Relaxed structures from a DFT study of one triplet O2 molecule in amorphous CaMgSi2O6

They can include metastable forms, forms that only their symmetry keeps from distorting, and reference structures, such as a clean host or a free molecule. Many lattices were held, and may come from another functional. Learned potentials proposed many of the starting structures, and made any amorphous part.

A cell of the film with one added O2 (11 Ca, 11 Mg, 68 O and 22 Si atoms, net moment 2 μB), relaxed in r2SCAN+rVV10:
112
Lattice="11.3417 0.0583 -0.0008 0.0587 11.3937 -0.252 0.0014 -0.2526 11.0166" pbc="T T T"
Ca 4.524 10.998 -0.173
Si 7.011 3.852 0.299
O 3.685 2.093 0.432
O 0.437 4.968 0.394
O 3.303 9.15 0.469
Ca 9.736 6.059 0.684
Ca 11.189 1.504 0.917
Si 4.095 7.777 0.888
Ca 8.13 0.061 1.037
O 7.459 6.767 0.959
O 10.831 8.349 1.008
O 5.63 3.712 1.107
O 8.239 4.263 1.352
Si 4.338 2.933 1.712
O 5.434 8.303 1.823
Ca 1.453 8.982 1.909
O 9.162 1.867 1.972
Mg 1.489 4.442 1.983
O 3.148 7.045 1.957
O 0.361 11.102 2.03
Si 6.927 7.575 2.207
O 3.372 4.015 2.378
O 0.532 2.854 2.499
O 4.759 1.608 2.603
Si 8.577 3.209 2.571
O 7.982 8.709 2.607
Mg 9.915 8.477 2.742
O 6.903 0.01 2.93
O 10.037 6.46 2.924
O 7.159 3.139 3.369
O 6.447 6.697 3.541
Si 11.097 11.296 3.518
Si 5.568 0.599 3.596
O 1.26 5.582 3.553
Mg 3.23 5.941 3.62
O 9.669 3.836 3.669
Mg 4.819 8.839 3.719
O 9.846 10.268 3.66
O 0.389 8.096 3.766
Si 11.055 2.901 3.858
Si 11.315 6.568 3.911
Mg 7.911 10.136 3.964
O 4.802 10.751 3.973
O 10.45 1.404 4.262
O 3.559 7.703 4.706
O 0.863 11.072 4.681
Si 6.782 2.863 4.908
O 6.561 8.808 4.928
O 5.997 1.435 4.97
Si 6.741 7.163 5.122
O 0.458 3.223 5.215
O 3.404 5.095 5.417
Mg 9.288 4.898 5.466
O 10.912 6.182 5.468
O 5.787 3.955 5.563
O 7.983 6.348 5.713
Ca 0.261 9.223 5.715
O 8.105 3.009 5.799
O 7.8 11.01 5.839
Mg 5.739 10.604 5.858
Mg 0.312 1.346 6.063
Ca 1.328 4.956 6.242
O 5.527 6.798 6.164
Si 4.343 4.164 6.305
Si 4.077 7.551 6.252
O 9.449 8.796 6.32
O 3.562 2.717 6.356
Mg 8.863 1.459 6.732
O 4.448 9.16 6.652
Si 8.879 10.206 6.807
O 10.147 11.245 6.839
O 3.882 0.135 6.903
O 1.828 9.686 7.244
O 1.602 1.209 7.429
Si 3.139 1.537 7.363
O 10.51 2.396 7.444
Si 3.351 10.159 7.402
O 3.175 7.025 7.475
O 9.343 4.769 7.552
Ca 9.134 7.054 7.672
Ca 7.046 4.05 7.793
O 4.717 4.59 7.82
O 6.086 0.318 8.177
O 8.137 10.033 8.246
O 7.955 2 8.348
Si 10.309 3.714 8.329
O 0.417 4.399 8.646
Ca 0.206 0.028 8.883
O 3.641 1.89 8.868
Mg 3.737 5.791 9.017
O 3.613 10.207 8.976
O 7.338 7.719 9.102
O 5.779 0.649 9.311
Ca 2.144 8.42 9.284
Si 7.671 9.223 9.588
O 1.938 6.26 9.722
O 10.203 7.122 9.686
Si 8.707 1.942 9.762
O 9.657 3.325 9.803
O 0.229 9.435 9.859
O 6.929 4.571 10.039
Si 1.23 4.873 10.03
O 2.561 3.867 10.123
O 9.622 0.712 10.234
Si 2.731 2.236 10.164
O 1.364 1.438 10.309
Mg 6.548 6.466 10.316
Si 10.457 8.503 10.489
O 6.595 10.032 10.471
O 4.637 6.731 10.584
O 8.994 9.292 10.597
O 7.468 2.083 10.865

A cell of the film with one added O2 (11 Ca, 11 Mg, 68 O and 22 Si atoms, net moment 2 μB), relaxed in r2SCAN+rVV10:
112
Lattice="11.3417 0.0583 -0.0008 0.0587 11.3937 -0.252 0.0014 -0.2526 11.0166" pbc="T T T"
Ca 4.551 10.992 -0.117
Si 6.935 3.707 0.25
O 3.632 1.808 0.266
O 3.189 9.145 0.342
O 0.367 4.987 0.387
Ca 9.655 6.018 0.68
Ca 11.074 1.348 0.783
Ca 8.149 11.36 0.78
Si 4.117 7.938 0.901
O 5.574 3.335 1.026
O 7.441 6.909 1.006
O 10.687 8.279 0.973
O 8.127 4.2 1.312
Si 4.257 2.564 1.588
O 5.493 8.671 1.564
Ca 1.327 8.964 1.741
O 9.051 1.819 1.903
Mg 1.454 4.228 1.895
O 0.246 10.993 1.988
O 5.246 5.507 2.129
Si 6.924 7.939 2.092
O 3.208 3.531 2.228
O 0.316 2.74 2.276
O 3.355 7.515 2.294
O 4.701 1.197 2.423
O 8.054 9.002 2.44
Si 8.488 3.15 2.543
Mg 9.903 8.393 2.763
O 9.947 6.392 2.917
O 7.033 0.104 3.018
O 4.782 5.255 3.233
O 7.06 3.171 3.336
O 1.238 5.484 3.346
O 6.298 7.362 3.537
Si 11.103 11.186 3.518
Si 5.598 0.483 3.599
Mg 4.558 8.712 3.571
Si 10.987 2.721 3.707
O 9.608 3.7 3.669
O 0.442 7.908 3.715
Si 11.278 6.391 3.841
O 9.975 10.07 3.826
Mg 2.915 6.309 3.924
Mg 8.045 10.243 3.993
O 5.004 10.558 4.027
O 10.337 1.257 4.196
O 0.941 11.04 4.612
O 5.813 1.502 4.896
O 0.667 2.907 4.892
Si 6.591 2.936 4.858
O 3.418 7.929 4.995
Si 6.849 7.381 5.13
O 7.078 8.965 5.292
O 10.936 5.892 5.376
O 5.576 4.041 5.46
Mg 9.181 4.815 5.478
O 8.03 6.39 5.512
O 3.179 5.284 5.607
Ca 0.53 9.099 5.617
O 7.891 3.112 5.785
O 7.991 11.213 5.777
Mg 5.973 10.55 5.905
Mg 0.281 1.248 6.008
O 5.579 6.944 6.07
O 3.386 2.867 6.348
Si 4.213 4.297 6.321
Ca 1.163 4.438 6.277
Si 4.194 7.727 6.424
O 9.801 8.971 6.539
Mg 8.853 1.589 6.556
O 4.65 9.307 6.801
Si 9.026 10.361 6.792
O 3.968 0.256 6.903
O 10.46 2.81 7.026
O 10.161 0.111 7.126
O 1.967 9.739 7.215
Si 3.115 1.607 7.316
O 1.573 1.255 7.391
Si 3.468 10.291 7.444
O 9.11 4.885 7.648
Ca 9.021 7.159 7.623
O 3.475 7.212 7.746
O 4.695 4.638 7.826
Ca 6.925 3.944 7.861
O 8.034 10.092 8.077
O 7.901 1.87 8.216
Si 10.184 3.822 8.254
O 0.313 4.435 8.645
Ca 0.321 -0.145 8.837
O 3.631 1.967 8.808
O 3.583 10.39 9.026
Mg 3.752 5.793 9.105
O 7.209 7.795 9.075
Ca 2.201 8.425 9.251
Si 7.613 9.319 9.459
Si 8.66 1.798 9.625
O 10.095 7.063 9.642
O 9.619 3.177 9.654
O 1.927 6.221 9.723
O 0.242 9.327 9.899
Si 1.166 4.853 10.026
O 9.581 0.587 10.121
Si 2.659 2.147 10.093
O 6.795 4.553 10.099
O 1.279 1.369 10.213
O 2.451 3.779 10.169
Mg 6.538 6.491 10.349
O 6.599 10.21 10.329
Si 10.379 8.437 10.437
O 8.959 9.304 10.443
O 7.441 1.999 10.721
O 4.599 6.676 10.744

A cell of the film with one added O2 (11 Ca, 11 Mg, 68 O and 22 Si atoms, net moment 2 μB), relaxed in r2SCAN+rVV10:
112
Lattice="11.9665 0.1064 -0.1152 0.1009 10.9132 -0.0262 -0.1137 -0.0254 11.558" pbc="T T T"
Ca 3.438 1.029 0.135
Ca 7.069 3.715 0.122
O 10.805 7.533 0.066
O 8.942 1.511 0.328
O 2.104 6.459 0.747
Si 10.321 8.949 0.667
O 5.445 2.1 1.095
O 8.797 5.084 1.122
Si 5.093 8.873 1.172
Si 1.126 9.756 1.194
O 3.132 3.255 1.259
O 11.52 9.668 1.498
O 4.387 10.301 1.459
O 1.586 0.307 1.59
O 5.572 4.676 1.687
O 4.281 7.601 1.693
O 9.108 8.725 1.726
Si 4.671 3.354 1.809
Mg 5.947 0.457 1.919
O 6.521 9.149 1.939
Si 9.04 1.467 1.983
Si 2.714 7.202 2.039
O 1.966 8.702 2.162
O 7.936 0.235 2.339
O 8.298 2.879 2.387
Ca 1.27 2.307 2.526
Si 8.974 4.415 2.563
Si 7.979 9.485 2.564
O 10.42 1.23 2.686
O 10.556 4.243 2.971
O 2.551 6.443 3.407
O 4.756 3.212 3.478
O 11.636 7.567 3.622
Mg 6.102 4.904 3.659
Ca 3.064 10.168 3.662
O 5.394 0.651 3.809
O 8.196 5.068 3.832
O 10.454 7.295 3.77
O 7.89 9.221 4.123
O 2.899 1.551 4.194
Si 4.472 1.861 4.355
O 5.901 6.652 4.363
O 0.353 2.73 4.468
Si 11.033 3.779 4.473
O 4.683 8.965 4.628
Mg 6.268 10.108 4.849
Ca 10.698 0.829 4.928
Ca 8.008 7.114 5.117
Mg 2.034 7.172 5.059
O 9.877 3.003 5.3
O 11.456 5.141 5.277
Si 5.01 7.545 5.329
O 1.991 9.046 5.335
O 6.358 4.171 5.507
O 0.859 0.503 5.762
Mg 8.294 3.967 5.816
O 4.782 2.129 5.924
Mg 1.79 2.175 5.851
O 11.454 9.524 5.867
O 3.759 6.764 6.04
O 1.911 4.177 6.3
Si 1.034 9.917 6.289
O 9.347 8.089 6.472
Si 5.926 3.085 6.602
Si 0.616 5.105 6.56
O 6.098 7.982 6.558
O 9.388 10.862 6.56
O 1.059 6.639 6.711
O 6.341 10.573 6.714
Mg 3.552 5.005 6.884
Si 10.123 9.447 6.854
O 7.311 2.428 7.095
O 8.703 5.13 7.382
Si 5.754 9.29 7.512
Mg 7.761 0.573 7.578
O 5.005 3.853 7.735
O 2.356 1.831 7.758
O 11.756 4.768 7.811
O 4.183 9.332 7.84
O 1.49 9.809 7.867
Ca 10.4 6.931 8.039
Ca 2.607 7.713 8.084
O 10.67 9.175 8.353
Mg 3.096 0.036 8.545
O 11.729 1.894 8.655
O 6.423 5.847 8.691
Ca 9.736 2.949 8.754
Si 7.997 5.425 8.845
O 3.733 5.752 8.768
O 6.597 9.342 8.926
Si 1.34 2.05 9
Si 5.13 4.939 9.014
O 8.66 0.891 9.331
Ca 11.936 10.576 9.446
Si 0.302 4.745 9.504
O 8.845 6.585 9.578
O 1.492 3.601 9.692
O 0.951 6.216 9.692
O 8.099 4.103 9.789
O 4.594 0.107 9.982
O 1.855 0.914 10.047
Si 5.867 9.964 10.245
O 10.972 4.594 10.277
O 5.083 4.214 10.428
Si 8.514 0.284 10.796
Ca 3.014 4.897 11.047
O 5.328 8.704 11.149
O 9.712 10.008 11.082
O 7.085 10.688 11.121
Mg 9.658 5.808 11.178
O 1.092 9.212 11.214
Mg 0.625 7.293 11.253

A cell of the film with one added O2 (11 Ca, 11 Mg, 68 O and 22 Si atoms, net moment 2 μB), relaxed in r2SCAN+rVV10:
112
Lattice="11.9665 0.1064 -0.1152 0.1009 10.9132 -0.0262 -0.1137 -0.0254 11.558" pbc="T T T"
Ca 3.441 1.002 0.125
Ca 7.088 3.668 0.095
O 10.803 7.555 0.069
O 8.821 1.52 0.374
O 11.827 2.707 0.425
O 2.084 6.454 0.728
Si 10.329 8.958 0.711
O 5.446 2.071 1.087
O 8.797 5.036 1.1
Si 5.104 8.813 1.165
Si 1.149 9.762 1.205
O 3.159 3.259 1.257
O 4.411 10.252 1.445
O 11.547 9.676 1.51
O 1.638 0.296 1.627
O 5.611 4.65 1.679
O 4.274 7.552 1.689
Si 4.7 3.337 1.802
O 9.154 8.706 1.808
Mg 5.932 0.421 1.904
O 6.541 9.048 1.921
Si 8.961 1.446 2.029
Si 2.698 7.182 2.029
O 1.979 8.69 2.158
O 7.878 0.192 2.36
O 8.254 2.873 2.446
Ca 1.388 2.334 2.566
Si 8.964 4.402 2.56
Si 7.966 9.438 2.589
O 10.334 1.174 2.724
O 10.543 4.223 2.953
O 2.512 6.426 3.398
O 4.775 3.195 3.473
Mg 6.125 4.895 3.649
Ca 3.088 10.173 3.639
O 5.374 0.622 3.797
O 8.212 5.096 3.825
O 7.859 9.191 4.148
O 2.914 1.556 4.226
Si 4.491 1.852 4.363
O 5.899 6.632 4.37
O 0.362 2.747 4.453
Si 11.048 3.804 4.454
O 4.683 8.949 4.625
Ca 10.692 0.847 4.94
Mg 6.258 10.101 4.859
Mg 2.061 7.206 5.049
O 11.475 5.195 5.211
Ca 7.996 7.102 5.167
O 9.911 3.043 5.326
Si 5.015 7.534 5.329
O 1.991 9.082 5.311
O 6.386 4.155 5.494
O 0.845 0.53 5.783
Mg 1.781 2.196 5.849
Mg 8.313 3.993 5.799
O 4.832 2.107 5.924
O 11.457 9.535 5.871
O 3.761 6.763 6.043
O 1.903 4.197 6.283
Si 1.035 9.936 6.283
Si 0.616 5.147 6.515
O 9.354 8.103 6.481
Si 5.956 3.083 6.602
O 6.103 7.974 6.557
O 9.394 10.878 6.582
O 1.075 6.672 6.685
O 6.345 10.567 6.723
Mg 3.546 5.003 6.883
Si 10.132 9.46 6.862
O 7.34 2.433 7.113
O 8.681 5.169 7.367
Si 5.754 9.28 7.513
Mg 7.758 0.565 7.602
O 2.391 1.856 7.74
O 5.017 3.858 7.717
O 11.746 4.812 7.761
O 4.182 9.322 7.828
O 1.5 9.821 7.861
Ca 10.382 6.953 8.069
Ca 2.599 7.709 8.095
O 10.675 9.195 8.366
Mg 3.098 0.038 8.525
O 11.746 1.924 8.58
Ca 9.715 2.95 8.674
O 6.405 5.851 8.705
Si 7.982 5.433 8.843
O 3.722 5.733 8.772
O 6.592 9.323 8.927
Si 1.353 2.081 8.961
Si 5.123 4.925 9.014
O 8.646 0.889 9.367
Ca 11.95 10.604 9.437
Si 0.294 4.788 9.452
O 8.814 6.593 9.592
O 1.475 3.635 9.652
O 0.941 6.259 9.655
O 8.095 4.088 9.752
O 4.573 0.068 9.98
O 1.858 0.957 10.026
O 10.948 4.653 10.206
Si 5.846 9.925 10.245
O 5.076 4.182 10.419
Si 8.473 0.282 10.83
Ca 3.007 4.883 11.044
O 5.312 8.652 11.134
O 7.048 10.658 11.131
Mg 9.653 5.827 11.183
Mg 0.621 7.318 11.237
O 1.109 9.24 11.215
O 9.678 10.025 11.152
O 11.372 1.684 11.36

A cell of the film with one added O2 (11 Ca, 11 Mg, 68 O and 22 Si atoms, net moment 2 μB), relaxed in r2SCAN+rVV10:
112
Lattice="11.9665 0.1064 -0.1152 0.1009 10.9132 -0.0262 -0.1137 -0.0254 11.558" pbc="T T T"
Ca 7.165 3.711 0.043
O 10.778 7.572 0.042
Ca 3.267 1.044 0.284
O 8.829 1.552 0.346
O 2.017 6.435 0.716
Si 10.299 8.975 0.687
O 5.412 2.152 1.075
O 8.849 5.064 1.055
Si 5.062 8.826 1.197
O 3.273 3.61 1.282
Si 1.13 9.722 1.269
O 11.513 9.641 1.528
O 4.394 10.272 1.491
O 1.658 0.208 1.7
O 5.842 4.711 1.696
O 4.216 7.542 1.685
O 9.091 8.74 1.745
Si 4.818 3.489 1.772
Mg 5.88 0.486 1.86
O 6.502 8.994 1.943
Si 8.92 1.455 2.007
Si 2.652 7.149 2.008
O 7.792 0.219 2.275
O 1.91 8.606 2.27
O 8.271 2.916 2.414
Si 9.009 4.434 2.516
Si 7.922 9.476 2.553
O 10.225 1.08 2.757
O 10.589 4.243 2.898
Ca 2.127 3.868 3.269
O 2.465 6.232 3.328
O 4.766 3.377 3.478
Mg 6.255 5.003 3.647
O 11.69 7.559 3.622
Ca 2.915 10.379 3.679
O 5.43 0.775 3.768
O 8.298 5.151 3.798
O 10.498 7.491 3.881
O 7.865 9.283 4.127
O 2.995 1.77 4.298
O 5.942 6.75 4.311
Si 4.577 1.992 4.376
O 0.461 2.796 4.37
Si 11.101 3.779 4.38
O 4.656 9.061 4.55
Mg 6.25 10.205 4.821
Ca 10.751 0.834 4.87
Mg 2.062 7.222 4.961
O 11.545 5.176 5.146
Ca 8.031 7.202 5.154
O 9.974 3.036 5.267
Si 5.031 7.653 5.251
O 2.023 9.054 5.375
O 6.486 4.286 5.505
O 0.944 0.501 5.684
Mg 8.429 4.072 5.755
Mg 1.789 2.187 5.856
O 4.972 2.218 5.925
O 3.788 6.819 5.924
O 11.48 9.572 5.894
O 2.035 4.27 6.053
Si 1.062 9.951 6.302
Si 0.698 5.142 6.432
O 6.081 8.087 6.508
O 9.36 8.182 6.508
Si 6.072 3.203 6.612
O 1.113 6.673 6.622
O 9.45 10.954 6.596
O 6.379 10.654 6.702
Mg 3.644 5.077 6.819
Si 10.156 9.528 6.893
O 7.452 2.542 7.114
O 8.77 5.257 7.318
Si 5.745 9.384 7.486
Mg 7.791 0.644 7.566
O 5.099 3.945 7.72
O 11.9 4.744 7.683
O 2.322 1.923 7.761
O 4.167 9.457 7.764
O 1.495 9.883 7.885
Ca 10.468 6.993 8.025
Ca 2.636 7.799 7.969
O 10.713 9.236 8.385
Mg 3.083 0.105 8.588
O 6.468 5.975 8.607
O 11.709 1.934 8.676
Ca 9.702 2.965 8.7
O 3.775 5.835 8.69
Si 8.04 5.541 8.775
O 6.519 9.378 8.932
Si 1.315 2.107 9.017
Si 5.193 5.062 8.979
O 8.598 0.925 9.359
Si 0.32 4.799 9.406
O 8.871 6.694 9.528
Ca 11.953 10.622 9.523
O 0.945 6.281 9.604
O 1.488 3.659 9.698
O 8.113 4.207 9.706
O 4.507 0.107 10.062
O 1.845 0.979 10.059
O 10.931 4.695 10.093
Si 5.792 9.964 10.273
O 5.148 4.378 10.412
Si 8.452 0.303 10.819
Ca 3.028 4.989 10.945
Mg 9.652 5.858 11.114
O 9.683 10.061 11.125
O 7.028 10.677 11.133
Mg 0.585 7.323 11.198
O 5.266 8.681 11.158
O 1.114 9.207 11.271

A cell of the film with one added O2 (11 Ca, 11 Mg, 68 O and 22 Si atoms, net moment 2 μB), relaxed in r2SCAN+rVV10:
112
Lattice="11.9665 0.1064 -0.1152 0.1009 10.9132 -0.0262 -0.1137 -0.0254 11.558" pbc="T T T"
Ca 7.161 3.584 0.073
O 10.755 7.456 0.112
Ca 3.255 0.93 0.348
O 8.782 1.431 0.416
O 11.592 2.318 0.596
O 2 6.317 0.761
Si 10.273 8.85 0.772
O 5.425 2.033 1.124
O 0.545 2.928 1.078
O 8.842 4.924 1.094
O 3.297 3.496 1.316
Si 5.037 8.705 1.268
Si 1.103 9.603 1.336
O 11.487 9.534 1.597
O 4.375 10.154 1.556
O 5.859 4.601 1.731
O 1.64 0.085 1.769
Si 4.838 3.377 1.814
O 4.185 7.428 1.766
Mg 5.869 0.361 1.918
O 9.084 8.6 1.852
O 6.487 8.87 2
Si 8.889 1.336 2.078
Si 2.618 7.026 2.065
O 1.865 8.475 2.337
O 7.779 0.089 2.352
O 8.243 2.797 2.486
Si 8.984 4.316 2.567
Si 7.9 9.344 2.634
O 10.206 0.98 2.819
O 10.561 4.123 2.954
Ca 2.061 3.728 3.241
O 2.411 6.099 3.376
O 4.791 3.272 3.517
Mg 6.239 4.9 3.692
O 5.409 0.663 3.825
O 8.281 5.051 3.843
Ca 2.878 10.275 3.761
O 7.824 9.158 4.206
O 2.979 1.697 4.311
Si 4.564 1.897 4.413
O 0.426 2.688 4.441
Si 11.078 3.694 4.441
O 5.925 6.644 4.365
O 4.632 8.951 4.621
Ca 10.775 0.756 4.926
Mg 6.222 10.1 4.89
Mg 2.071 7.086 5.022
O 11.537 5.109 5.165
Ca 8.003 7.078 5.244
Si 5.016 7.542 5.312
O 9.965 2.956 5.35
O 2.014 8.909 5.449
O 6.464 4.179 5.553
O 1.005 0.376 5.69
Mg 8.401 3.97 5.803
Mg 1.792 2.091 5.898
O 11.475 9.511 5.938
O 4.941 2.118 5.969
O 3.782 6.694 5.984
O 1.999 4.16 6.127
Si 1.067 9.842 6.351
Si 0.667 5.046 6.48
O 9.372 8.093 6.528
O 6.063 7.972 6.573
O 9.438 10.871 6.643
Si 6.047 3.097 6.659
O 1.1 6.569 6.681
O 6.361 10.54 6.774
Mg 3.61 4.959 6.886
Si 10.147 9.445 6.93
O 7.426 2.433 7.164
O 8.726 5.189 7.341
Mg 7.775 0.538 7.624
Si 5.725 9.268 7.552
O 11.842 4.654 7.72
O 2.31 1.806 7.807
O 5.079 3.842 7.77
O 4.146 9.346 7.822
O 1.48 9.789 7.94
Ca 2.616 7.693 8.019
Ca 10.45 6.908 8.067
O 10.694 9.151 8.427
Mg 3.167 10.91 8.62
O 11.695 1.824 8.714
Ca 9.684 2.846 8.738
O 6.444 5.879 8.671
Si 8.019 5.445 8.815
O 3.752 5.725 8.753
Si 5.174 4.955 9.033
O 6.49 9.25 9.002
Si 1.3 2.004 9.059
O 8.573 0.803 9.429
Si 0.284 4.698 9.441
O 0.895 6.185 9.645
O 8.858 6.587 9.575
Ca 11.939 10.518 9.581
O 1.463 3.566 9.716
O 8.097 4.098 9.728
O 1.826 0.893 10.121
O 10.906 4.572 10.142
O 4.576 10.894 10.101
Si 5.758 9.836 10.34
O 5.133 4.258 10.46
Si 8.417 0.178 10.889
Ca 3.01 4.864 10.992
Mg 9.635 5.746 11.162
O 5.235 8.553 11.227
O 9.639 9.934 11.212
O 6.992 10.553 11.201
Mg 0.561 7.212 11.254
O 1.087 9.098 11.335
